Formula & Space group & Method & Interband ε2 (0.5 eV) & Interband ε2 (0.75 eV) & Interband ε2 (1 eV) & Interband ε2 (1.25 eV) & Interband ε2 (1.5 eV) & Interband ε2 (2 eV) \\
\hline
Ta$_{4}$Nb$_{3}$Rh & P4/mmm & r²SCAN & 107 & 64 & 53 & 47 & 33 & 19 \\